- zincblende Al0.75Sc0.25N with 4.17% of the cations replaced by Si and 4.17% of the anions by C, stress-free, one quasi-random Al34Sc12Si2C2N46 cell: r2SCAN+rVV10 average Bader charge of Al 2.48 e, average Bader charge of Sc 1.87 e, average Bader charge of Si 3.04 e, average Bader charge of N -2.32 e, average Bader charge of C -2.99 e
- antipolar Pbca-ZrO2 with 12.5% of the host cations replaced by aluminum and 6.25% by molybdenum, stress-free, one quasi-random Zr26Al4Mo2O64 cell: r2SCAN+rVV10 average Bader charge of Al 2.59 e, average Bader charge of Zr 2.69 e, average Bader charge of Mo 2.83 e, average Bader charge of O -1.34 e